- trigonal HfZrN [P3m1, No. 156]: r2SCAN magnetic moment per atom 0.07 Bohr magnetons per atom
- hexagonal Sr3Te2O9 [P63/mmc, No. 194]: r2SCAN magnetic moment per atom 0.00 Bohr magnetons per atom